DFT results

Ga3NiCo2 (110) surface in P4/mmm, No. 123, slab thickness = 5.9 Å by DFT (r2SCAN) -> surface energy 1.67 J/m2